1. wurtzite GaN (space group #186), N$_\text{i}$-N$_\text{i}$ complex, charge +2, Cs symmetry, local vibrational mode: the 2nd highest of 8 found about its light atoms, shared by the defect's N and N: r2SCAN (remark: the defect has a further local mode, which wasn't calculated) isotope shift of the harmonic wavenumber (¹⁵N in place of ¹⁴N at both of the defect's N) -36.2 cm-1, isotope shift of the harmonic wavenumber (¹⁵N in place of ¹⁴N at an N 1.34 Å from the defect's N) -6.5 cm-1
2. gaseous In(MeCp): PBE0-D3(BJ) dipole moment 0.76 D, HOMO energy -6.30 eV, calculated HOMO-LUMO gap 5.63 eV, zero-point energy 290.0 kJ/mol, standard entropy at 298 K 359 J/(mol K), harmonic wavenumber of the strongest infrared band 785 cm-1
3. gaseous TiF2Cl, name: chlorodifluorotitanium: r²SCAN-D4//ωB97X-D3(BJ) (remark: not checked against measurements; a ground state's spin is unsure) adiabatic electron affinity 1.24 eV, anion vertical detachment energy 1.74 eV
4. O vacancy with added N near the amorphous SiO$_{2}$/amorphous InGaZnO$_{4}$ interface, a-InGaZnO$_{4}$ side of interface 1, d = 1.3 Å: HSE06 (remark: one site in one model; not checked against measurements) binding energy (positive if bound) relative to a free N atom (charge +1 before and after) 3.09 eV, binding energy (positive if bound) relative to a free N atom (charge 0 before and after) 3.96 eV
5. a free-standing (001) film of 6 cation layers cut from polar orthorhombic (Pca21) HfO2, polar axis c, with 1 H2O taken up on each face per 26 Å² cell, faces named by its polarization as cut: HSE06 on r²SCAN+rVV10 geometries (remark: not checked against measurements; the film left that phase as it relaxed, and what it became depends on the search) excess energy per surface area (mean of both faces, relative to the crystal and free H2O at 0 K) 0.675 J/m², energy relative to the bulk monoclinic (P21/c) phase and free H2O at 0 K 256.5 meV per cation
6. near-interface Si dangling bond (back bonds: 2 Si, 1 O) in HfO$_{2}$ on Si(001), 0.6 Å into the Si from interface 2, the lower (001) face of Si against HfO2, total charge +1, reaction: Si-H + H on an anion → bare Si + H2: r2SCAN (remark: one path at one site in one model; the reactants have a lower arrangement; only H's modes are counted, with one too many at the saddle; the same calculation in HSE06 missed its lab check) zero-point correction to the forward barrier (with hydrogen) -0.135 eV, zero-point correction to the forward barrier (with deuterium) -0.096 eV, zero-point correction to the reverse barrier (with hydrogen) 0.014 eV, zero-point correction to the reverse barrier (with deuterium) 0.010 eV, zero-point correction to the reaction energy (with hydrogen) -0.149 eV, zero-point correction to the reaction energy (with deuterium) -0.105 eV
7. dissociation of adsorbed WO$_{2}$(C$_{2}$H$_{5}$)Cl into adsorbed WO$_{2}$(C$_{2}$H$_{4}$)Cl and H on W(110): r²SCAN+rVV10//rev-vdW-DF2 (remark: this method puts whole depositions too far uphill) reaction energy (each species adsorbed separately) -1.17 eV
8. Si(100)-(2×1), with one H on each dimer atom versus methylated amorphous SiO2 (a model of SiOCH), with 2.8 Si-CH3 and 1.4 OH per nm², initial uptake of Si2Cl6 with no inhibitor, precursor partial pressure 10 Pa: transition-state theory on r²SCAN+rVV10 (no better than guessing on published processes) (remark: this method missed its lab check on sticking probabilities; first steps on ideal surfaces, not a film's selectivity; one patch of a glass that a learned potential made; the limits are for a further step that takes 1 s or no time; the slab may have a lower form; this approach missed its lab check on selectivity) lower limit of log10 of the uptake rate on H-terminated Si over that on SiOCH (250 °C) -9.5, lower limit of log10 of the uptake rate on H-terminated Si over that on SiOCH (400 °C) -7.1, lower limit of log10 of the uptake rate on H-terminated Si over that on SiOCH (550 °C) -5.6, upper limit of log10 of the uptake rate on H-terminated Si over that on SiOCH (250 °C) -6.4, upper limit of log10 of the uptake rate on H-terminated Si over that on SiOCH (400 °C) -4.7, upper limit of log10 of the uptake rate on H-terminated Si over that on SiOCH (550 °C) -3.6
9. IrAl (space group Pm-3m), interstitial H, under 1 bar of H2, if no compound forms: r²SCAN+rVV10 on rescaled r²SCAN geometries (remark: not checked against measurements; the real crystal is probably full of vacancies, unlike this ideal one) log10 of the solubility in H atoms per host atom (100 °C) -26.2, log10 of the solubility in H atoms per host atom (400 °C) -16.0, log10 of the solubility in H atoms per host atom (800 °C) -11.2
10. initially bare AlN(10-10), after replacing 2.2 N per nm² by 3 F each, 0.93 nm² cell: rev-vdW-DF2//r²SCAN+rVV10 shift of the vacuum level from the unmodified surface (against the potential deep in the slab) 2.31 eV
11. dissociation of adsorbed CHCHCCHO into adsorbed CHCHCCO and H on Ir(111): harmonic transition-state theory on optB88-vdW//rev-vdW-DF2 (remark: the same calculation in rev-vdW-DF2 missed its lab check on barriers) log10 of the forward rate constant in s⁻¹ (200 °C) 7.7, log10 of the forward rate constant in s⁻¹ (300 °C) 8.8, log10 of the forward rate constant in s⁻¹ (400 °C) 9.6, log10 of the backward rate constant in s⁻¹ (300 °C, per site at unit coverages) 6.5
12. vapor-phase elimination of atomic Cl from AlFCl to give AlF: PBE0-D3(BJ)//ωB97X-D3(BJ) (remark: not checked against measurements) bond dissociation energy at 0 K 3.00 eV
13. Mg and Ta co-doped wurtzite GaN (33.3% and 16.7% of cation sites, respectively), stress-free, Ga$_{24}$Mg$_{16}$Ta$_{8}$N$_{48}$ SQS supercell, one configuration: r²SCAN+rVV10 volume per cation site 24.48 Å³, c/a ratio 1.573, mean internal parameter u 0.3850
14. stepped Si(001)-(2×1) with rebonded SB steps, Cl-terminated except at the reaction site, reaction CH3* + H* → CH4(g) (recombinative desorption) at two neighbouring rebonded atoms at a step's foot (Si-CH3 and Si-H), periodic surface cell, 4.73 nm²: transition-state theory on HSE06-D3(BJ)//r²SCAN+rVV10 (remark: r2SCAN+rVV10 missed its lab check on barriers; a state with two lone dangling bonds may have a lower, spin-polarized form) log10 of the rate constant of crossing the barrier in s⁻¹ (400 °C) -8.5, log10 of the rate constant of crossing the barrier in s⁻¹ (600 °C) -3.5, log10 of the rate constant of crossing the barrier in s⁻¹ (800 °C) -0.3, log10 of the rate constant of crossing the barrier in s⁻¹ (1000 °C) 1.8
15. monoclinic (P21/c) ZrO2 with Gd on 12.5% of the cation sites, Si on 6.25% of the cation sites and compensating vacancies on 3.12% of the O sites, stress-free, one quasi-random Zr26Gd4Si2O62 cell: r²SCAN+rVV10 effective coordination number of Gd 6.2, mean bond length of Gd 2.296 Å, effective coordination number of Zr 6.4, mean bond length of Zr 2.131 Å, effective coordination number of Si 4.0, mean bond length of Si 1.665 Å
16. zinc-blende GaP (space group #216), B$_\text{P}$ defect, defect charge -2, carrier-phonon scattering not included: HSE06 (partly with r²SCAN force constants) + T-matrix and Boltzmann transport (remark: the same calculation in r2SCAN missed its lab check on dopants that give free carriers; the defect's scattering is probably a little low) threshold defect concentration (lowering the lattice thermal conductivity at 300 K by 10%) 3.3e+19 cm⁻³, threshold defect concentration (lowering the lattice thermal conductivity at 300 K by 50%) 5.4e+20 cm⁻³